Simulation summary

1. NbS2I2 (space group C2/m), (001) surface: r2SCAN+D4 surface energy 0.09 J/m²